Simulation summary

Within r²SCAN+U shifted to the HSE06 gap, Gd2MgCrO6 (P-1, #2) is found to have a calculated absorption edge offset above Eg of 0.08 eV, an absorption threshold for vertical transitions at α = 10 μm⁻¹ of 3.51 eV, an optical absorption coefficient for vertical transitions at a wavelength of 589 nm of 0.00 per μm and a theoretical maximum power conversion efficiency of a 0.5 μm thick solar cell from direct absorption of 8.7 %.
Within r²SCAN+rVV10 shifted to the HSE06 gap, Rb4LaNd3Se8 (R-3m, #166) (remark: 4f levels left out) is found to have a calculated absorption edge offset above Eg of 0.44 eV, an absorption threshold for vertical transitions at α = 10 μm⁻¹ of 3.33 eV, an optical absorption coefficient for vertical transitions at a wavelength of 589 nm of 0.00 per μm and a theoretical maximum power conversion efficiency of a 0.5 μm thick solar cell from direct absorption of 2.8 %.